Simulation summary

HSE06 gives Ru₄Ag₂CuNi₅ (Cm) (remark: doubtful: it includes the strain energy of another functional's geometry) an energy of mixing from Ru2AgCu3 and Ru2AgNi3 in the Amm2 structure of -2.682 meV/atom.